First-principles data

Compound & Case & Theory & Remark & Result \\
\hline
α-cristobalite SiO2(101) with 4.9 single silanols per nm² & band of the rock of CH3 bonded to N (the 2nd highest in wavenumber of 3 such; 3 modes per cell) at the reacting site after the step O-H* + HfCp(NMe2)3 → O-Hf(NMe2)3* + CpH, 1.6 nm² cell & DFT (PBEsol) & not checked against measurements; the product may have lower forms; rough, from few k-points & infrared intensity (per cell, summed over both in-plane directions) 37 km/mol \\
(2×1) Si(001) with H termination everywhere else & band of the C-Si stretch of SiH3 bonded to C (mixed with the symmetric Si-C stretch of C bonded to four Si; one mode per cell) at the reacting site after the step Si2H6(g) → SiH3* + SiH3* (at the two atoms of one dimer (bare Si and bare C)), 2.4 nm² cell & rev-vdW-DF2 & not checked against measurements; the product may have lower forms & infrared intensity (per cell, field normal to the surface) 17 km/mol \\